{"formula": "MoW3S8", "case": "nanosheet", "xc": "DFT (PBEsol)", "⟨d_NN⟩ [Å]": 2.397, "separation of the outermost nuclei along the surface normal [Å]": 3.132, "a-axis length [Å]": 6.290, "average bond length from Mo to its 6 closest atoms [Å]": 2.397, "average bond length from W to its 6 closest atoms [Å]": 2.398}
{"formula": "Al3BP4 (010)", "sg": "Cm", "case": "3.7 Å film", "xc": "PBE0@PBE", "conduction band minimum below the vacuum level [eV]": 3.35}
{"formula": "TiMoTe4", "case": "sheet", "xc": "DFT (PBEsol)", "a-axis length [Å]": 3.270, "b-axis length [Å]": 6.424, "separation of the outermost nuclei along the surface normal [Å]": 4.176}
{"formula": "InAlS3", "sg": "Cc", "xc": "r2SCAN meta-GGA", "volume [Å³ per atom]": 24.6}
{"formula": "Zr2AlSb", "sg": "Pmn2_1", "xc": "PET-MAD-S 1.6 (machine-learned potential)", "volume [Å³ per atom]": 21.2}
{"formula": "Al3In3WO12", "sg": "R3", "xc": "WC", "remark": "doubtful: it includes the strain energy of another functional's geometry", "enthalpy of mixing ΔH_mix from the R-3 end members Al6WO12 and In6WO12 [meV per atom]": 48.93}
{"formula": "MnP-type PtSi", "case": "tin atom occupying a silicon lattice site, 1 in 16", "xc": "PET-OMAD-S (machine-learned potential)", "ΔE_sub [eV]": 0.82}
{"formula": "W3GeSi5", "sg": "Fmm2", "case": "indium atom occupying a silicon lattice site (next to 3 Ge, 2 Si and 5 W), 1 in 15", "xc": "DFT (PBEsol)", "DOS within ~0.4 eV of E_F [states/eV per atom]": 0.191}
{"formula": "NaYO2 (11-20)", "sg": "R-3m", "case": "3.4 Å film", "xc": "DFT (PBE)", "calculated band-gap energy [eV]": 2.60}
{"formula": "Zn2C", "sg": "Pnnm", "case": "cobalt atom occupying a zinc lattice site, 1 in 16", "xc": "AM05", "remark": "doubtful: it includes the strain energy of another functional's geometry", "ΔE_sub [eV]": 0.23}
{"formula": "Si2CGe (100)", "sg": "Pmn2_1", "case": "5.2 Å film", "xc": "DFT-LDA", "E_vac − E_F [eV]": 5.01}
{"formula": "TaSi (0001)", "sg": "P6_3/mmc", "case": "9.8 Å film", "xc": "DFT-LDA", "⟨d_NN⟩ [Å]": 2.448, "slab thickness between the outermost nuclei [Å]": 7.948, "minimum distance between any two atoms [Å]": 2.407}
{"formula": "BiSb3Te6", "sg": "Pm", "case": "nanosheet, 2 layers", "xc": "r2SCAN+D4", "IP [eV]": 4.79}
{"formula": "Zn2SeTe", "sg": "P3m1", "case": "(11-20) surface, 6.1 Å film", "xc": "PW91", "IP [eV]": 5.60}
{"formula": "WSTe", "sg": "P6_3mc", "case": "nanosheet, 1 layer", "xc": "MACE-MPA-0+D3(BJ) (machine-learned potential)", "cleavage energy E_cl [J/m^2]": 0.70}
{"formula": "TiPtSe4", "sg": "P-3m1", "case": "antimony atom occupying a titanium lattice site, 1 in 4", "xc": "r2SCAN+rVV10", "DOS within ~0.4 eV of E_F [states/eV per atom]": 0.201}
{"formula": "B1 AlAs (001)", "case": "10.5 Å film", "xc": "MS2", "DOS within ~0.2 eV of E_F [states/eV per atom]": 0.357}
{"formula": "TaWMoAs3", "sg": "Pm", "xc": "DFT (PBE)", "calculated band-gap energy [eV]": 0.00}
{"formula": "Hg3SeTe2 (100)", "sg": "I-4m2", "case": "4.5 Å film", "xc": "DFT (PBE)", "conduction band minimum below the vacuum level [eV]": 3.96}
{"formula": "MgZn3O4", "sg": "P3m1", "case": "silver atom occupying a zinc lattice site (site 4 of 6), 16.7% Ag", "xc": "r2SCAN meta-GGA", "total spin moment per cell [μ_B]": 1, "largest on-site spin moment [μ_B]": 0.521}
{"formula": "W2MoGe3Si3", "sg": "Cm", "xc": "DFT (PBE)", "DOS within ~0.2 eV of E_F [states/eV per atom]": 0.154}
{"formula": "CoNiGeSi", "case": "thin (001)-oriented layer, about 9 Å thick (on the ordered crystal's own axes), with Ir for the outermost Co", "xc": "DFT (PBEsol)", "E_vac − E_F [eV]": 4.61}
{"formula": "zinc blende ZnS", "sg": "F-43m", "experimental value": "bulk modulus = 76.6 GPa (β)", "xc": "PBEsol+D3", "incompressibility [GPa]": 99}
{"formula": "TaC", "case": "thin (001)-oriented layer, about 11 Å thick, with Ti for the outermost Ta", "xc": "BLYP", "calculated band-gap energy [eV]": 0.00}
{"formula": "Ag4Al3In", "sg": "P-6m2", "xc": "DFT (PBE)", "volume [Å³ per atom]": 18.0}
{"formula": "WVS2Se2", "sg": "P3m1", "case": "phosphorus atom occupying a sulfur lattice site (next to 3 V), 25% P", "xc": "DFT (PBEsol)", "DOS within ~0.4 eV of E_F [states/eV per atom]": 0.352, "spin polarisation in the vicinity of the Fermi level [%]": -8.98, "total spin moment per cell [μ_B]": 0.751, "largest on-site spin moment [μ_B]": 0.680}
{"formula": "Nb5Sb4 (001)", "sg": "I4/m", "case": "7.1 Å film", "xc": "MACE-MPA-0 (machine-learned potential)", "γ_surf [J/m^2]": 1.49}
{"formula": "TaNbGa6", "sg": "C2/m", "case": "neutral gallium vacancy (next to 8 Ga, 1 Nb and 3 Ta), 24-atom cell, from the pure elements", "xc": "SevenNet-l3i5 (machine-learned potential)", "formation enthalpy [eV]": 1.05}
{"formula": "B1 ZnO", "experimental value": "ZnO (P63mc): band gap = 3.34 eV", "xc": "PBE0@PBE", "calculated maximum gap around the Fermi energy [eV]": 3.465, "calculated HOMO-LUMO energy gap ΔE_HL [eV]": 3.465}
{"formula": "NaTh3 (111)", "sg": "Pm-3m", "case": "14.3 Å film", "xc": "r2SCAN meta-GGA", "γ_surf [J/m^2]": 0.84}
{"formula": "wurtzite InP", "case": "neutral phosphorus self-interstitial, 36-atom cell", "xc": "TASK", "total spin moment per cell [μ_B]": 1, "largest on-site spin moment [μ_B]": 0.160}
{"formula": "GaAl2As3", "sg": "Immm", "xc": "DFT-LDA", "volume [Å³ per atom]": 18.0}